Within MACE-MPA-0 (machine-learned potential), neutral $\mathrm{Pd_{Pt}}$ in orthorhombic Fe$_4$PtPd$_3$ in Pmma, #51 (relative to the pure elements, supercell of 32 atoms) is found to have a formation energy of 0.40 eV.